DFT results

With MS2, we obtain for CuAuYSi₂ in I4̄m2, No. 119 a formation energy of -0.54 eV/atom. With TM, we obtain for HfTe in P6̄m2, No. 187 a volume of 22.6 Å³/atom. With r2SCAN meta-GGA, we obtain for ordered CsNa₀.₅Li₀.₅Te₀.₅Se₀.₅ in I2₁2₁2₁, No. 24 a formation energy of -1.28 eV/atom. Calculations on Li3Cl2At in Imm2 (+1.2% biaxial strain in the (001) plane) with HISS yield a volume of 24.8 Å³/atom.